Calculated properties

[DD-RSH-CAM] zinc-blende ZnS (F-43m), point defect B_i: distance between B and its nearest neighbor S in the +3 charge state = 1.82 Å, distance between B and its nearest neighbor S in the +1 charge state = 1.65 Å, distance between B and its nearest neighbor S in the 0 charge state = 1.71 Å, distance between B and its nearest neighbor S in the -1 charge state = 1.78 Å